ordered Sc0.75Ga0.25N (P4/mmm), [100], [001] shear strain component = +1.2% by PBEsol (remark: doubtful: the gap is so narrow that the bands may be crossed or inverted) → calculated direct band gap 0.124 eV